First-principles data

| Crystal | Space group | System | Functional | Density of states within about 0.4 eV of the Fermi level [states/eV per atom] |
|---|---|---|---|---|
| VPdNi4 | F-43m | neutral N interstitial, 24-atom cell | BEEF-vdW | 1.047 |
| In3Pd4 | R-3 | Zn(In) defect, 1 in 12 | BEEF-vdW | 0.383 |